DFT results

FeNi2Al3 (space group P-3m1) was studied in DFT (PBEsol), where its bulk modulus K equals 179 GPa.

Measurements on MnSnO3 (perovskite, Pnma) find a bulk modulus of 196 GPa (high-pressure phase, extrapolated to zero pressure, diamond-anvil powder XRD). MnSnO3 (space group R32) was studied in rigid-ion Morse (force field) (remark: not the ground state), where its bulk modulus K equals 145 GPa.

Within PET-OMat-S (machine-learned potential), GaPb2Sn2 (space group P2/c) is found to have a bulk modulus K of 42 GPa.

YPbPS (space group P4/mmm) was studied in PET-OMAD-S (machine-learned potential), where its bulk modulus K equals 73 GPa.

In4GaAs5 (space group Imm2) was studied in DFT (PBE), where its bulk modulus K equals 50 GPa.

Within DFT (PBE), TlBiSSe (space group C2/m) is found to have a bulk modulus K of 38 GPa.

Within rigid-ion Morse (force field), Mg2Zn3O5 (space group R3m) is found to have a bulk modulus K of 138 GPa.

Within MACE-MPA-0+D3(BJ) (machine-learned potential), Sn3ZnO4 (space group Pmm2) is found to have a bulk modulus K of 42 GPa.